Simulation summary

Task: estimate the r²SCAN+rVV10 result for non-crystalline InZnGeOx (In:Zn:Ge = 36:36:28) (remark: a learned potential made the glass).
Answer: mass density ρm 5.785 g/cm3, Young's modulus of elasticity 91.8 GPa, average cation coordination 4.82, mean nearest-neighbour bond distance 2.009 Å and formation energy per atom -1.72 eV per atom

Task: estimate the r²SCAN+rVV10 result for non-crystalline Hf-Lu-Si-O-N (cation ratio Hf:Lu:Si = 55:40:5, N/(N+O) = 0.5) (remark: a learned potential made the glass).
Answer: mass density ρm 9.508 g/cm3, Young's modulus of elasticity 145 GPa, average cation coordination 5.52, mean nearest-neighbour bond distance 2.170 Å and formation energy per atom -2.67 eV per atom

Q: What does r²SCAN+rVV10 give for non-crystalline SiYCaOx (Si:Y:Ca = 52:38:10) (remark: a learned potential made the glass)?
A: The mass density ρm is 3.675 g/cm3, the Young's modulus of elasticity is 89.7 GPa, the average cation coordination is 5.19, the mean nearest-neighbour bond distance is 2.046 Å and the formation energy per atom is -3.37 eV per atom.

Q: What does r²SCAN+rVV10 give for amorphous Si58B22Al20 oxide (remark: a learned potential made the glass)?
A: The mass density ρm is 2.170 g/cm3, the Young's modulus of elasticity is 56.9 GPa, the average cation coordination is 3.82, the mean nearest-neighbour bond distance is 1.603 Å and the formation energy per atom is -2.89 eV per atom.

Q: What does r²SCAN+rVV10 give for non-crystalline Zr-La-O-N (cation ratio Zr:La = 85:15, N/(N+O) = 0.3) (remark: a learned potential made the glass)?
A: The mass density ρm is 5.614 g/cm3, the Young's modulus of elasticity is 128 GPa, the average cation coordination is 6.05, the mean nearest-neighbour bond distance is 2.206 Å and the formation energy per atom is -3.03 eV per atom.

Q: What does r²SCAN+rVV10 give for non-crystalline Si-Ge-O (cation ratio Si:Ge = 83:17) (remark: a learned potential made the glass)?
A: The mass density ρm is 2.572 g/cm3, the Young's modulus of elasticity is 66.2 GPa, the average cation coordination is 4.01, the mean nearest-neighbour bond distance is 1.643 Å and the formation energy per atom is -2.75 eV per atom.

Task: estimate the r2SCAN meta-GGA result for amorphous Zr72Ca28 (remark: a learned potential made the glass).
Answer: mass density ρm 4.574 g/cm3, CN_avg 12.0, mean nearest-neighbour bond distance 3.375 Å and formation energy per atom 0.239 eV per atom

Q: What does r²SCAN+rVV10 give for non-crystalline SiBPOx (Si:B:P = 60:25:15) (remark: a learned potential made the glass)?
A: The mass density ρm is 2.222 g/cm3, the Young's modulus of elasticity is 49.9 GPa, the average cation coordination is 3.76, the mean nearest-neighbour bond distance is 1.558 Å and the formation energy per atom is -2.74 eV per atom.

Q: What does r²SCAN+rVV10 give for amorphous Si20Te50S30 (remark: a learned potential made the glass)?
A: The mass density ρm is 3.983 g/cm3, the Young's modulus of elasticity is 15.7 GPa, the CN_avg is 2.48, the mean nearest-neighbour bond distance is 2.440 Å and the formation energy per atom is -0.235 eV per atom.

Q: What does r²SCAN+rVV10 give for non-crystalline LaNbOx (La:Nb = 63:37) (remark: a learned potential made the glass)?
A: The mass density ρm is 5.752 g/cm3, the Young's modulus of elasticity is 82.2 GPa, the average cation coordination is 6.65, the mean nearest-neighbour bond distance is 2.335 Å and the formation energy per atom is -3.46 eV per atom.

Q: What does r²SCAN+rVV10 give for non-crystalline ZnMgAlOx (Zn:Mg:Al = 72:17:11) (remark: a learned potential made the glass)?
A: The mass density ρm is 4.839 g/cm3, the Young's modulus of elasticity is 101 GPa, the average cation coordination is 4.22, the mean nearest-neighbour bond distance is 1.968 Å and the formation energy per atom is -1.97 eV per atom.

Task: estimate the r²SCAN+rVV10 result for non-crystalline Hf-O-N (N/(N+O) = 0.5) (remark: a learned potential made the glass).
Answer: mass density ρm 10.09 g/cm3, Young's modulus of elasticity 163 GPa, average cation coordination 5.90, mean nearest-neighbour bond distance 2.136 Å and formation energy per atom -2.68 eV per atom

Task: estimate the r²SCAN+rVV10 result for non-crystalline Si-Mg-O-N (cation ratio Si:Mg = 90:10, N/(N+O) = 0.2) (remark: a learned potential made the glass).
Answer: mass density ρm 2.513 g/cm3, Young's modulus of elasticity 99.2 GPa, average cation coordination 4.05, mean nearest-neighbour bond distance 1.701 Å and formation energy per atom -2.51 eV per atom

Task: estimate the r2SCAN meta-GGA result for a-Fe–Co–B (61 at.% Fe, 27 at.% Co and 12 at.% B) (remark: a learned potential made the glass).
Answer: mass density ρm 7.772 g/cm3, CN_avg 12.3, mean nearest-neighbour bond distance 2.503 Å and formation energy per atom 0.0483 eV per atom

Task: estimate the r²SCAN+rVV10 result for non-crystalline Ge–Sb–Se (16 at.% Ge, 9 at.% Sb and 75 at.% Se) (remark: a learned potential made the glass).
Answer: mass density ρm 4.421 g/cm3, Young's modulus of elasticity 14.1 GPa, CN_avg 2.43, mean nearest-neighbour bond distance 2.435 Å and formation energy per atom -0.113 eV per atom

Task: estimate the r²SCAN+rVV10 result for non-crystalline silicon zirconium boron oxide (Zr/(Si+Zr+B) = 0.16, B/(Si+Zr+B) = 0.08) (remark: a learned potential made the glass).
Answer: mass density ρm 2.632 g/cm3, Young's modulus of elasticity 61.1 GPa, average cation coordination 4.12, mean nearest-neighbour bond distance 1.689 Å and formation energy per atom -3.02 eV per atom